compound	symmetry	case	method	remark	conduction band minimum below the vacuum level [eV]	lab value
ordered GaP0.5Sb0.5	P3m1	(11-20) surface plane, film thickness 8.1 Å	PBEsol	-	3.93	-
CaSnS2	P4/nmm	(101) surface plane, film thickness 7.6 Å	PBEsol	-	4.02	-
BaI4	P-1	(100) surface plane, film thickness 17.2 Å	r²SCAN	-	4.46	-
Ga2SnTe	I-42d	(110) surface plane, film thickness 13.1 Å	HISS+SOC	-	3.88	-
NaYSSe	R3m	(11-20) surface plane, film thickness 4.0 Å	HISS	-	2.33	-
lutetia	R-3c	(0001) surface plane, film thickness 9.8 Å	HSE06	-	1.04	Lu2O3 (Ia-3): electron affinity = 2 eV
Ag2ZnF5	Cmcm	(110) surface plane, film thickness 8.0 Å	HISS	-	7.78	-
BaLaS2F	P4/nmm	(100) surface plane, film thickness 6.3 Å	r²SCAN	-	3.46	-
GaAl4PAs4	Imm2	(100) surface, 8.0 Å film	LDA	-	4.22	-
GeSi5	P2/c	(001) surface plane, H-terminated 12.3 Å slab	optB88-vdW	doubtful: the cells may differ in a second way, such as a distortion that only some of them made, so their differences needn't come from the stated change	3.83	-
TlI3	Pnma	(010) surface, 12.4 Å film	HLE17	-	5.48	-
InAl2As3	Pmn21	(100) surface plane, film thickness 6.2 Å	HSE06	-	4.63	-
ordered Sr0.75Ca0.25S	P4/mmm	(110) surface plane, film thickness 11.8 Å	r²SCAN	-	1.84	-
BeTlCl3	C2/m	(110) surface plane, film thickness 20.4 Å	r2SCAN+rVV10	-	2.65	-
BaI2O6	C2/c	(010) surface plane, film thickness 7.9 Å	sX-LDA	-	2.94	-
silver aluminium sulfide	Pna21	(010) surface plane, film thickness 7.9 Å	LDA	-	4.22	-